First-principles data

Cs2AuSb (cesium gold antimonide) (Cmcm), Te_Sb, sublattice concentration 1/8
functional: hybrid DFT (HSE06)
remark: doubtful: it includes the strain energy of another functional's geometry
substitution energy: 0.14 eV

BrClCu2I4 (Pm)
functional: DFT (LDA)
volume: 27.4 Å³/atom